First-principles data

* (10-10) wurtzite ZnSe surface, film thickness 13.8 Å: LAK (remark: doubtful: it includes the strain energy of another functional's geometry) surface energy 0.39 J/m² [lab value: ZnSe (F-43m): surface energy 0.6 J/m² ((110) face, fracture energy, fracture experiments)]
* (111) Cu3Au-type La3In surface, film thickness 5.9 Å: SevenNet-0 (machine-learned potential) surface energy 0.41 J/m²
* (100) D022 VNi3 surface, film thickness 3.5 Å: r2SCAN surface energy 2.91 J/m²
* (110) tetragonal SrSi2 surface (I4_1/amd), film thickness 4.6 Å: SevenNet-l3i5 (machine-learned potential) surface energy 0.53 J/m²
* (100) orthorhombic PtNiGe2 surface (Pmn2_1), film thickness 5.5 Å: PBE surface energy 1.21 J/m²
* L10 MnGa (P4/mmm), (110) surface, 15.3 Å film: CHGNet 0.3.0 (machine-learned potential) surface energy 0.75 J/m²
* (001) anatase-type ZrO2 surface (I4_1/amd), film thickness 8.1 Å: PBEsol (remark: doubtful: it includes the strain energy of another functional's geometry) surface energy 1.25 J/m² [lab value: ZrO2 (monoclinic, P21/c): mean surface energy 2.9 J/m² (surface enthalpy, hydrated surface, averaged over facets, calorimetry on nanoparticles)]
* (001) CrB-type NbB surface (Cmcm), film thickness 6.3 Å: PBE surface energy 3.24 J/m²